H-terminated Ge(100)-(2×1) (one H on each dimer atom) after adsorption of 1.6 O per nm², reaction H2O(g) → O(surface) + H2(g), A = 1.28 nm² per surface cell by rev-vdW-DF2//r2SCAN+rVV10 (remark: r2SCAN+rVV10 missed its lab check on metals; a rebuilt layer, which a real surface needn't reach) => average reaction energy from zero to this coverage -0.10 eV